CaLaAgSi3 [Fmmm], neutral Si interstitial, 24-atom cell, from the pure elements
functional: HSE06
remark: doubtful: it includes the strain energy of another functional's geometry
formation energy E_f: 2.20 eV